Computed values

silicon ditelluride (space group I-42d), (110) surface, 15.5 Å thick layer; PBEsol; mean nearest-neighbour (NN) spacing: 2.479 Å; film thickness measured between the outermost atomic centers: 14.49 Å; shortest interatomic contact: 2.319 Å
Ga2RuLi (space group Fm-3m), substitutional silver impurity at the lithium site, sublattice concentration 1/8; SevenNet-0 (machine-learned potential); substitutional energy: 1.02 eV
Mg2SiGeO6 (space group R3), substitutional gallium impurity at the silicon site, sublattice concentration 1/4; r2SCAN; net spin magnetisation per cell: 1 μB; largest atomic spin magnetic moment: 0.083 μB
Hf3Ge4Si2 (space group C222); PBEsol; enthalpy of formation: -0.55 eV atom⁻¹
Zn3Cd2MgO6 (space group P31m); r²SCAN+D3(BJ)-ATM; electron effective mass: 0.20 m₀
spinel Ti2CuS4, substitutional chlorine impurity at the sulfur site, 12.5% Cl-doped; PBE; lattice constant a: 10.07 Å; doped-site bond distance d_avg, averaged over the 4 nearest neighbours: 2.582 Å; volume change per atom: 1.462 %
PbHgS2 (space group R3m), neutral Hg vacancy, 28-atom cell; r2SCAN; average nearest-neighbor outward relaxation at the defect site: 0.076 Å; maximum host-atom displacement: 1.326 Å
NbTaC2 (space group R-3m), (11-20) surface, 6.3 Å thick layer; r²SCAN+SOC; WF: 4.08 eV
boron nitride (space group P-6m2); PBEsol; electron effective mass: 0.84 m₀
TiNbP2 (space group Imm2), (100) surface, 6.6 Å film; PBE; WF: 4.59 eV
B2NP (space group R3m), neutral boron on the nitrogen site, 28-atom supercell; PBE; calculated largest energy gap near the Fermi level: 0.409 eV; calculated E_LUMO − E_HOMO: 0.000 eV
ZrHf3C4 (space group Cmmm), neutral zirconium vacancy, 32-atom supercell; PBEsol; average nearest-neighbor outward relaxation at the defect site: 0.090 Å; maximum host-atom displacement: 0.095 Å